Simulation summary

PbZrBa2O6 (Fm-3m); r2SCAN; lattice constant a: 8.483 Å; density: 7.281 g/cm³; mean distance to the nearest neighbour: 2.274 Å; shortest distance from Ba to its first shell of neighbours: 2.999 Å; longest distance from Ba to its first shell of neighbours: 2.999 Å
double perovskite TaLa2NaO6; r2SCAN; lattice constant a: 5.692 Å; lattice constant b: 5.974 Å; lattice constant c: 9.884 Å; density: 6.912 g/cm³; mean distance to the nearest neighbour: 2.101 Å; β of the conventional cell: 124.3 °
Sr4Sb2O (I4mm), +2% uniaxial strain parallel to [001]; PBEsol; lattice constant a: 4.898 Å; lattice constant c: 17.54 Å; density: 4.814 g/cm³; mean distance to the nearest neighbour: 2.851 Å; shortest distance from O to its first shell of neighbours: 2.462 Å; longest distance from O to its first shell of neighbours: 2.592 Å
Ti3N (P6322); r2SCAN; lattice constant a: 5.136 Å; lattice constant c: 4.825 Å; density: 4.749 g/cm³; mean distance to the nearest neighbour: 2.067 Å
ZnHg2Cd2Te5 (Imm2); r2SCAN; lattice constant a: 4.568 Å; lattice constant b: 4.572 Å; lattice constant c: 32.49 Å; density: 6.507 g/cm³; mean distance to the nearest neighbour: 2.788 Å
GaSnSb (P-3m1), -3% uniaxial strain along [1-100]; r2SCAN; lattice constant a: 4.374 Å; lattice constant c: 10.94 Å; density: 5.569 g/cm³; mean distance to the nearest neighbour: 2.633 Å; shortest distance from Sb to its first shell of neighbours: 2.683 Å; longest distance from Sb to its first shell of neighbours: 2.824 Å
TlCs2Cl3 (Immm), ε_biax = -0.75% in the (001) plane; HSE06; lattice constant a: 4.799 Å; lattice constant b: 6.837 Å; lattice constant c: 14.66 Å; density: 3.981 g/cm³; mean distance to the nearest neighbour: 3.359 Å; shortest distance from Cs to its first shell of neighbours: 3.424 Å
V2SiO5 (I41/amd); r2SCAN; lattice constant a: 5.362 Å; lattice constant c: 12.42 Å; density: 3.906 g/cm³; mean distance to the nearest neighbour: 1.769 Å; shortest distance from O to its first shell of neighbours: 1.622 Å; longest distance from O to its first shell of neighbours: 2.051 Å